DFT-PBEsol predicts that a (100) superlattice of rutile TiO2 and SnO2 (3 and 3 cation planes in turn, stress-free, space group P2, the ideal rutile cell's axes) (remark: not checked against measurements; the cell is polar, so this may be a frozen ferroelectric's response; undoped rutile TiO2 comes out much too soft) has an ionic dipole moment per unit volume from formal charges of 17.8 μC/cm2.

DFT-r2SCAN gives purple plague (Fm-3m) (fluorite structure, uniaxial tension along [100], all other stress components relaxed) a stiffness of the softest long-wavelength acoustic mode at a tensile strain of 12.5% of 9.9 GPa and a stiffness of the softest long-wavelength acoustic mode at a tensile strain of 15% of 2.6 GPa.

r2SCAN + T-matrix and Boltzmann transport gives Y on Si's site in diamond cubic Si (Fd-3m) (charge +1, Y relaxed off the site, no free-carrier scattering, 1e20 defects/cm³) (remark: this method missed its lab check on dopants that give free carriers; rough, as its electronic state depends on the k-points; sensitive to a small gap between the defect's levels) an average defect scattering rate of 1 THz phonons from mass contrast alone of 0.14 ns⁻¹, an average defect scattering rate of 1.5 THz phonons from mass contrast alone of 0.87 ns⁻¹, an average defect scattering rate of 2 THz phonons from mass contrast alone of 4.0 ns⁻¹, an average defect scattering rate of 3 THz phonons from mass contrast alone of 110 ns⁻¹, an average defect scattering rate of 4 THz phonons from mass contrast alone of 94 ns⁻¹ and an average defect scattering rate of 6 THz phonons from mass contrast alone of 49 ns⁻¹.

DFT-r2SCAN gives N on O's site next to S on O's site in α-quartz SiO2 (P3221) (charge 0, C1 symmetry, atom: the defect's N, with 2 Si as neighbours) a ∠(Si–N–Si) of 135 deg.

ωB97M-V without VV10//ωB97X-D3(BJ) gives gaseous Mo(NtBu)2 (name: bis(tert-butylimido)molybdenum) (remark: a ground state's spin is unsure) a dipole moment μ of 0.62 D.

optB88-vdW//r2SCAN+rVV10 predicts that the reaction [C6H6N]* + MoCl5 → Cl* + [C6H6N]MoCl4 at a full inhibitor layer of aniline (bound by aniline + OH* → C6H6N* + H2O; 4.5 per nm²), less one molecule per cell, on non-crystalline Al2O3 with 7.2 surface OH groups per square nanometer (surface cell area 1.11 nm²) (remark: not checked against measurements; one patch of a glass that a learned potential made; the slab has a lower form) has a reaction energy from the separated reactants to the separated products of -0.40 eV.

r2SCAN+rVV10 predicts that Hf(NEt2)4 adsorbed on β-Si3N4(0001) with 6.0 F and 6.0 NH per nm² (0.67 intact molecules per nm²) (remark: not checked against measurements) has an adsorbate binding energy E_b (more negative = stronger binding) of -0.88 eV.

DFT-PBEsol predicts that the Σ7 (111) twist grain boundary in diamond-cubic Ge (remark: not checked against measurements; may depend on the cell's size) has a W_sep of 1.73 J/m2.

scalar-relativistic ωB97M-V gives an isolated neutral Be–Hf atom pair (state: lowest found, energy reference: free atoms) (remark: not checked against measurements; lacks spin-orbit coupling, which matters here) an E_int at R = 2.2 Å of -0.212 eV.

ωB97M-V/SMD//B3LYP-D4 gives the fourth transition state in the aqueous cleavage of the Si-N bond of Si(NH2)2(OH)-N(SiH3)2 (a cluster model of silicon nitride) by HF (3 further explicit waters, etchant at 1 mol/L, associative path; at this point: H transfer) a Wiberg bond index of the Si–N bond to the leaving group of 0.47, an IAO partial charge of the central Si of 1.79 e and an IAO atomic charge on the departing N atom of -1.17 e.

DFT-HSE06 gives a palladium dopant on a silicon site in 4H-silicon carbide (at a hexagonal (h) Si lattice site, total spin moment 3 μB in the -1 charge state and 2 μB in the -2 charge state) a charge-state transition level (−1/−2) referenced to the VBM of 2.54 eV and a charge-state transition level (−1/−2) under the CBM of 0.60 eV.

PBE0-D3(BJ)/SMD//B3LYP-D4 gives Ga–O bond cleavage in the Ga silicate cluster model [Ga(OH)3-OSi(OH)3]⁻ by OH⁻ in aqueous solution (3 additional explicit water molecules, 1 M etchant, hydrolysis) (remark: this method missed its lab check; continuum solvation is poor at so high a charge; the metal has fewer neighbors than in many solids, so may react far more easily than its film; the metal may hold too few waters; ωB97M-V's barriers on metals are below measured ones; forms with a further bridge, which can be much lower, were left out) a largest free energy barrier at 25 °C measured from the reactants or any preceding minimum of 41.0 kJ/mol and a decadic logarithm of the Eyring–Polanyi rate per bond in s⁻¹ at 25 °C with etchant at 1 mol dm⁻³ of 5.6.